Within HSE, CaCr2B6 (space group Immm) is found to have an electronic density of states near the Fermi level (within about 0.4 eV) of 0.320 states/eV per atom.
Ir substituting for Ru (next to 4 Al, 6 Ru and 4 Ta) in TaRu5Al4 (space group P4/mmm) (1 in 20) was studied in r²SCAN, where its electronic density of states near the Fermi level (within about 0.4 eV) equals 0.497 states/eV per atom.
α-Ta2C (space group P-3m1) was studied in rev-vdW-DF2, where its electronic density of states near the Fermi level (within about 0.4 eV) equals 0.291 states/eV per atom.
Cu2VS4 (space group P-42m) was studied in vdW-DF, where its electronic density of states near the Fermi level (within about 0.4 eV) equals 0.621 states/eV per atom.
Within HSE, Ta3NbC4 (space group R-3m) is found to have an electronic density of states near the Fermi level (within about 0.4 eV) of 0.266 states/eV per atom.
Within r²SCAN, h-Fe3O4 (space group Cmcm) is found to have an electronic density of states near the Fermi level (within about 0.4 eV) of 0.290 states/eV per atom and a largest local magnetic moment (spin contribution) of 3.832 Bohr magnetons. Measurements on Fe3O4 (Fd-3m) find an ordered moment of 3.82 μB (single crystal, for Fe, 298 K, A (tetrahedral) site, 1.2% Ti, room temperature uncertain).
Within GGA-PBEsol, Sr3TaAl2O9 (space group P-3m1) is found to have an electronic density of states near the Fermi level (within about 0.4 eV) of 0.349 states/eV per atom.
TiAu2Cu (space group P4/mmm) was studied in BEEF-vdW, where its electronic density of states near the Fermi level (within about 0.4 eV) equals 0.654 states/eV per atom, its spin polarisation near the Fermi level equals 11.36 % and its largest local magnetic moment (spin contribution) equals 0.612 Bohr magnetons.
Within GGA-PBEsol, CoPdNi6 (space group Cmmm) is found to have an electronic density of states near the Fermi level (within about 0.4 eV) of 1.383 states/eV per atom, a spin polarisation near the Fermi level of -65.28 % and a largest local magnetic moment (spin contribution) of 1.823 Bohr magnetons.
A Pt substitutional on Ir (4-fold site) in La2Ir3AgSb4 (space group P-4m2) (1-in-12 replacement) was studied in r²SCAN+SOC, where its electronic density of states near the Fermi level (within about 0.4 eV) equals 0.416 states/eV per atom.
Within r²SCAN+SOC, a Br substitutional on S in YCu2Sb2S2O4 (space group I4/mmm) (1-in-8 replacement) is found to have an electronic density of states near the Fermi level (within about 0.4 eV) of 0.236 states/eV per atom.
A neutral Ge vacancy defect (4-fold site) in SmNi3Ge3 (space group I4/mmm) (28 atoms per supercell) was studied in GGA-PBEsol, where its electronic density of states near the Fermi level (within about 0.4 eV) equals 1.626 states/eV per atom, its spin polarisation near the Fermi level equals 63.72 %, its total spin magnetic moment of the cell equals 22.73 Bohr magnetons and its largest local magnetic moment (spin contribution) equals 5.338 Bohr magnetons.
A Si substitutional on Ge in Ni2ZrGe2 (space group I4/mmm) (1-in-10 replacement) was studied in HSE, where its electronic density of states near the Fermi level (within about 0.4 eV) equals 0.391 states/eV per atom.
A Se substitutional on S in NiAs-type TiS (Se doping level: 6.25%) was studied in r²SCAN, where its electronic density of states near the Fermi level (within about 0.4 eV) equals 0.619 states/eV per atom.
Within HSE12s, BaScAu (space group P4/nmm) is found to have an electronic density of states near the Fermi level (within about 0.4 eV) of 1.159 states/eV per atom.
Within GGA-PBEsol, Hf substituting for Ti (8-fold site) in Ti5NiSb3 (space group P63/mcm) (1 in 20) is found to have an electronic density of states near the Fermi level (within about 0.4 eV) of 0.791 states/eV per atom.